trigonal Pb3S2Se (space group P3m1) was studied in PET-OMat-S (machine-learned potential) (remark: doubtful: it relaxed to a cell whose proportions differ from the given one's by over 8%), where its energy of formation equals -0.40 eV per atom.

monoclinic ordered Sn0.3125Ge0.0625Si0.625 (space group P2) was studied in r²SCAN, where its energy of formation equals 0.14 eV per atom.

orthorhombic ordered Hf0.75Ti0.25N (space group Imm2) was studied in r²SCAN, where its energy of formation equals -1.92 eV per atom.

tetragonal In2NSb (space group P4/mmm) was studied in GGA-PBE, where its energy of formation equals 0.81 eV per atom.